crystal; symmetry; system; theory; remark; result
Mo(110) (clean surface); -; "tricarbonyl(cycloheptatriene)molybdenum adsorbed on a full inhibitor layer of aniline (bound by aniline → C6H6N* + ½ H2; 2.6 per nm²), less one molecule per cell,, surface cell area 1.54 nm²"; r²SCAN+rVV10; the adsorbed molecule has taken so much charge that it has all but reacted; "shortest distance from the molecule's O to the surface's Mo 2.06 Å; shortest distance from the molecule's C to the surface's Mo 2.13 Å; height of the precursor's Mo above the undisturbed layer's top heavy atom 0.2 Å; net Bader charge of the adsorbed molecule -3.16 e"
amorphous HfO₂ with an initial OH coverage of 6.7 nm⁻², after substitution of 3.3 OH/nm² by Br; -; reaction OH(surface) + HBr(g) → Br(surface) + H2O(g), 1.20 nm² supercell; r²SCAN+rVV10; "not checked against measurements; a rebuilt layer, which a real surface needn't reach; one patch of a glass that a learned potential made"; "mean reaction energy (from zero up to this coverage) -0.47 eV; mean reaction energy (from 1.7 per nm² up to this coverage) -0.33 eV"
amorphous mixed oxide of indium, gallium and zinc in the atomic proportions 3:2:1; -; "In atom (with a share of the trapped electrons; neighbours O at 2.13, 2.16, 2.22 and 2.26 Å; nearest metal In at 2.80 Å; 2.09 Å from the defect) at an O vacancy holding one H (charge -1; as H on metal; the missing O was bonded to 2 In and 2 Ga; nearest metals Ga at 2.0 Å, In at 2.1 Å, In at 2.2 Å, Ga at 2.2 Å and In at 3.5 Å)"; HSE06 on r²SCAN geometries; "such values missed their lab check, which had only other elements; a learned potential made the glass; metals trap two of the electrons, and in HSE06 such forms are almost never as stable as charge +1"; "quadrupole coupling C_Q of ¹¹⁵In -311 MHz; field-gradient asymmetry η 0.60"
Pca21-phase HfO₂ with Mo on 12.5% and vacancies on 6.25% of the cation sites, the vacancies compensating the dopant charge; -; fully relaxed, single Hf₂₆Mo₄O₆₄ SQS; HSE06; "not checked against measurements; uncertain, as one strain is very soft"; "Hill bulk modulus 144 GPa; Hill shear modulus 70 GPa"
x = 1.5 composition of a-SiOₓ modeled by Si₄₄O₆₆; -; reaction Si-Si + HF → Si-F + H-Si of one molecule with one Si-Si bond, at one 2.37 Å bond picked for a low product, with the attacked Si bonded to 3 O and 1 Si, and the leaving Si to 2 O and 2 Si at angles of 99°, 109° and 117° to the bond; r²SCAN+rVV10; "barely checked against measurements; the glass is a bond-switching model; other bonds change too; probably about 0.2 eV too low, to judge by coupled cluster on molecules"; "transition-state energy (relative to the free gas and the empty glass) 1.38 eV; activation barrier (from the molecule's lowest state beside the bond) 1.72 eV"
cubic In₂O₃; -; vacant indium site next to a substitutional nitrogen impurity at the oxygen site (Va_In–N_O), charge +2, C1 symmetry, local vibrational mode: the 3rd highest of 3 found about its light atoms; r2SCAN; the defect has a further local mode, which wasn't calculated; "share of the mode's kinetic energy (on an O 1.27 Å from the defect's N) 0.41; share of the mode's kinetic energy (on an O 1.25 Å from the defect's N) 0.41; share of the mode's kinetic energy (on the defect's N) 0.18"
amorphous SiO2 with 4.1 OH per nm²; -; reaction OH* + Hacac → acac* + H2O (Hacac = acetylacetone (enol)), 1.45 nm² cell; r²SCAN+rVV10; "one patch of a glass that a learned potential made; the slab has a lower form"; length of the new Si-O bond in the product 1.64 Å
HI adsorbed on Si-terminated PtSi(011) (axes b < a < c); -; -; r²SCAN+rVV10//rev-vdW-DF2; "the same calculation in rev-vdW-DF2 missed its lab check; some starts fell apart, so it may be short-lived"; adsorption energy (negative if bound) -0.31 eV
InGaZnO₄ in the R3m structure with 11.1% Sb occupancy of the Zn positions (dopant density 1.4×10²¹ cm⁻³); -; crystalline, separate Ga and Zn layers, periodic dopants (q = 0), undoped r2SCAN cell, w/o SOC; r2SCAN; the same calculation in HSE06 missed its lab check; "calculated change in the band gap (undoped host with as many electrons in jellium) -0.002 eV; rise of the absorption edge (undoped host with as many electrons in jellium) 1.355 eV; optical effective mass (undoped host with as many electrons in jellium) 0.465 m_e; unscreened plasma energy (undoped host with as many electrons in jellium) 2.01 eV"
Mo₂N; I4₁/amd; free-standing wire, 0.46 nm across and running along [100],, 6 atoms per unit cell, composition Mo₄N₂, T = 300 K, transport along the wire axis; PBEsol on rescaled r²SCAN geometries; "not checked against measurements; run without spin, though it may be magnetic"; "ballistic conductance (Fermi level shifted by -0.2 eV) 2.96 G₀; ballistic conductance (Fermi level shifted by -0.1 eV) 2.92 G₀; ballistic conductance (Fermi level shifted by +0.1 eV) 2.00 G₀; ballistic conductance (Fermi level shifted by +0.2 eV) 2.00 G₀"
inward hopping of B atoms at the NiAl(110) surface with Al/Ni termination; -; 1.4 B nm⁻², initial state: lowest-energy site ≤ 2.15 Å deep, final state: lowest-energy site 2.15–4.3 Å deep; r²SCAN+rVV10 + harmonic transition-state theory on rescaled rev-vdW-DF2 geometries and vibrations; not checked against measurements; "log10 of the rate constant in s⁻¹ (200 °C) 1.2; log10 of the rate constant in s⁻¹ (300 °C) 3.3; log10 of the rate constant in s⁻¹ (400 °C) 4.7"
first transition state in the aqueous cleavage of the Ge-S bond of Ge(OH)3-SGeH3 (a cluster model of sulfur-passivated germanium) by OH⁻; -; "3 further explicit waters, etchant at 1 mol/L, associative path; at this point: Ge-O forms"; B3LYP-D4/C-PCM; -; "Ge-S distance (bond to the leaving group) 2.223 Å; magnitude of the imaginary frequency 114 cm-1; Ge-O distance (forming bond) 2.654 Å; angle between the forming bond and the bond to the leaving group 81 degrees"
one H atom filling a single Ir vacancy 4.4 Å beneath the Al/Ir-terminated (110) facet of IrAl; -; H sits at the side of the vacancy, whose formation is included; rev-vdW-DF2; -; "height of H above the clean surface's top atoms -3.48 Å; displacement of H from the lattice site 1.29 Å; distance from H to the nearest Ir 1.65 Å; Bader charge of H -0.34 e; largest displacement of a host atom 0.13 Å"
MgF₂ (110) surface; -; top Mg atom (originally bonded to 5 F) carrying 1 PMe3, 1.58 nm² supercell; r²SCAN+rVV10; -; "Bader charge of the Mg atom 1.77 e; total Bader charge of the ligands 0.07 e; outward displacement of the Mg atom 0.15 Å; length of the Mg atom's shortest bond to the surface 2.00 Å; number of the Mg atom's remaining bonds to the surface 5"
gaseous Ge(dmamp)2; -; name: bis(1-dimethylamino-2-methyl-2-propoxo)germanium; ωB97M-V without VV10//ωB97X-D3(BJ); not checked against measurements; mean static electronic polarizability 30.6 Å³
InGaZnO₄ (amorphous, low density, 5.53 g/cm³); -; "In atom (neighbours O at 2.10, 2.11 and 2.11 Å; nearest metal Zn at 2.74 Å; 2.06 Å from the defect) with the most spin in its sphere at an O vacancy holding one H (charge 0; as H on metal; the missing O was bonded to 2 In, 1 Ga and 1 Zn; nearest metals Zn at 1.6 Å, In at 2.1 Å, In at 2.7 Å, Ga at 3.2 Å and Zn at 3.5 Å)"; HSE06 on r²SCAN geometries; "a learned potential made the glass; this form is never the stable one in HSE06"; "net s spin on the atom (in its PAW sphere) 0.186 electrons; net p spin on the atom (in its PAW sphere) 0.102 electrons; net d spin on the atom (in its PAW sphere) -0.003 electrons"
beta-Si₃N₄ (0001) (clean surface); -; "surface Si atom (bonded to 3 N, and to N of the adsorbate; 0.1 Å below the adsorbate-free surface's top heavy atom) beside the adsorbed product of the step SiMe3(NMe2) → SiMe3* + NMe2*, coverage 0.67 × 10¹⁴ cm⁻²"; r²SCAN+rVV10; "the surface is metastable, as it has a lower form; the product may have lower forms"; "shortest bond length Si-N 1.74 Å; longest bond length Si-N 1.80 Å; bond length Si-N (to the adsorbate) 1.70 Å"
short-circuited W(110)/ZrO₂(001)/W(110) capacitor with a polar Pca2_1 film; -; 8 cation planes thick, bcc W strained to fit the film, abrupt single-domain model, polarization counted from cubic fluorite, planes counted from the interface that the polarization points away from; r²SCAN+rVV10; not checked against measurements; "mean cation Bader charge in cation plane 7 2.67 e; mean cation Bader charge in cation plane 8 2.29 e"
O vacancy plus 2 H near the a-SiO₂/a-InGaZnO₄ heterointerface, model 2; -; z = 5.7 Å into amorphous SiO₂, with z = 0 at interface 1; HSE06; "one site in one model; the passivant doesn't stay bonded at the defect; includes a wider rearrangement of the stack; its depth differs with its charge; not checked against measurements"; "binding energy (positive if bound) relative to 2 separate atoms of interstitial H 5.0 Å into the amorphous SiO2 (Fermi level at the VBM of amorphous InGaZnO4) -0.43 eV; binding energy (positive if bound) relative to 2 separate atoms of interstitial H 5.0 Å into the amorphous SiO2 (Fermi level at mid-gap of amorphous InGaZnO4) -0.43 eV"
hydrogen interstitial (H_i) in a-In-Ga-Zn-O with In:Ga:Zn = 10:1:1; -; q = +1, H attached to an O that binds In at 2.14 Å and 2.17 Å, with the second-nearest O 2.52 Å from H; r2SCAN; "a learned potential made the glass; this method's wavenumbers just missed their lab check"; "harmonic O-H stretch wavenumber 3732 cm-1; O-H bond length 0.966 Å; Bader charge of H 0.60 e"
Zn at the Σ11 (113)[1-10] symmetric tilt grain boundary in fcc Cu; -; substituting for Cu, 4.72 solute atoms per nm²; r²SCAN + Landauer transport; "this method missed its lab check on pure metals' clean boundaries; may not be converged"; "specific resistance added to the clean boundary's 0.0313 fΩ m²; specific resistance 0.0963 fΩ m²; mean electron reflection probability 9.85 %; Landauer conductance per area 1.023 ×10¹⁵ S/m²"
adsorbate-free Au(111) surface; -; ordered monolayer of the phosphonic acid C12H27O3P (R-PO(OH)2 → RPO3H* + ½ H2, R = dodecyl), 3.43 molecules/nm², 1 per cell; rev-vdW-DF2; "this kind of calculation missed its lab check; without the herringbone reconstruction"; monolayer thickness (from the uncoated surface's top atom to the molecules', not counting H) 12.4 Å
wurtzite OZn; -; substitutional arsenic impurity at the zinc site (As_Zn), direction-averaged, q = +3, n_def = 1e20 cm⁻³, carrier-phonon scattering not included; PBEsol (partly with r²SCAN force constants) + T-matrix and Boltzmann transport; "the same calculation in r2SCAN missed its lab check on dopants that give free carriers; the defect's scattering is probably a little low"; "reduction of the lattice thermal conductivity at 300 K 45 %; added thermal resistivity at 300 K 17 m K/kW"
gas-phase ion-pair dissociation e⁻ + MoF₂Cl₃ → MoFCl₃⁺ + F⁻ + e⁻; -; -; B2GP-PLYP-D3(BJ)//ωB97X-D3(BJ); not checked against measurements; thermochemical threshold energy at 0 K 9.00 eV
initially bare monoclinic ZrO2(-111), after replacing 3.0 O per nm² by S; -; 1.33 nm² cell; r²SCAN+rVV10; -; "highest occupied level of the slab's upper half (relative to vacuum) -6.32 eV; lowest unoccupied level of the slab's upper half (relative to vacuum) -3.75 eV"
gaseous Mg(NMe2); -; name: (dimethylamido)magnesium; ωB97X-D3(BJ); -; zero-point energy 2.209 eV
pair of neutral Be and Sr atoms in vacuum; -; ΔE = E_pair − ΣE_atom, lowest electronic state identified; scalar-relativistic CCSD(T); "not checked against measurements; less sure, as one determinant describes the pair poorly"; "interaction energy (1.2 Å apart) 20.94 eV; interaction energy (1.3 Å apart) 15.06 eV; interaction energy (1.4 Å apart) 11.23 eV; interaction energy (1.5 Å apart) 8.675 eV; interaction energy (1.6 Å apart) 6.905 eV; interaction energy (1.8 Å apart) 4.625 eV"
gas-phase reaction SiH3N(CH3)2 → SiHN(CH3)2 + H2; -; -; rev-vdW-DF2//PBE0-D3(BJ); not checked against measurements; reaction enthalpy at 298 K 130.6 kJ/mol
interstitial H near the interface of nitrided SiO2 on 4H-SiC(11-20); -; 1.5 Å from interface 2 in a-SiO₂, bonded to 1 N for q = +1 and to 1 Si for q = -1; HISS; "one site in one model; the defect moves or rebonds away from this site; its depth differs with its charge; the same calculation in HSE06 missed its lab check"; effective correlation energy U (charge 0) -2.05 eV
amorphous TiO₂ film surface with an areal OH density of 4.1/nm²; -; "bis(ethylcyclopentadienyl)ruthenium adsorbed on a full inhibitor layer of acetic acid (bound by AcOH + OH* → C2H3O2* + H2O; 4.1 per nm²), surface cell area 1.46 nm²"; optB88-vdW//r²SCAN+rVV10; "not checked against measurements; one patch of a glass that a learned potential made"; molecular adsorption energy (negative if bound) -1.27 eV
amorphous Ir₈₀N₂₀ (a-Ir₈₀N₂₀); -; liquid-quenched; LDA on PBEsol geometries; "some light atoms bonded to each other; a learned potential made the glass"; density of states at the Fermi level 0.89 states/(eV atom)
La-for-Al substitution at the (11-20) 180° domain wall of wurtzite-structure AlN; -; armchair-type inversion boundary, defect charge 0, wall area per defect 107 Å²; r²SCAN+rVV10; -; "shortest bond of La (at its best place at the wall) 2.27 Å; Bader charge of La (at its best place at the wall) 1.80 e; shortest bond of La (in its preferred domain) 2.27 Å; Bader charge of La (in its preferred domain) 1.80 e"